DFT results

formula & symmetry & method & remark & energy of formation [eV per atom] \\
\hline
FePdSe$_4$ & P2$_1$/c, monoclinic & r2SCAN & - & -0.24 \\
HfZrSiGe & P21/m & optB88-vdW & - & -0.74 \\
TiNb$_3$Co$_7$Cu & R3m, rhombohedral & PET-OMat-S (machine-learned potential) & - & -0.16 \\
Sc$_5$Ga$_3$N$_8$ & C222, orthorhombic & PET-OMat-S (machine-learned potential) & - & -1.20 \\
KB$_3$S$_5$ & P1, triclinic & PBEsol & - & -0.65 \\
MnFe & Pmma, orthorhombic & PET-OMat-S (machine-learned potential) & - & -0.02 \\
La$_3$Mn$_2$N$_3$P$_2$ & I4/mmm, tetragonal & MACE-MPA-0 (machine-learned potential) & - & -1.23 \\
HfWS$_3$Se & R3m, rhombohedral & LDA & doubtful: it includes the strain energy of another functional's geometry & -1.14 \\
Al$_2$Si$_4$Se$_{11}$ & P-1, triclinic & SevenNet-l3i5+D3(BJ) (machine-learned potential) & - & -0.39 \\
ZrAuCuIn & F-43m, cubic & r2SCAN & - & -0.38 \\
ScPt3Ge & P4mm & OFR2 & - & -0.83 \\
B6P2AsSb3 & P3m1 & AM05 & doubtful: it includes the strain energy of another functional's geometry & 0.19 \\
Cd$_5$HgSTe$_5$ & Pmm2, orthorhombic & r2SCAN & - & -0.52 \\
Co$_6$Al$_5$Si & Cmmm, orthorhombic & TM & doubtful: it includes the strain energy of another functional's geometry & -0.63 \\
Ti$_2$W$_2$SSe$_7$ & P3m1, trigonal & rev-vdW-DF2 & - & -0.81 \\
UCr$_2$ & Imma, orthorhombic & SevenNet-0 (machine-learned potential) & - & 0.06 \\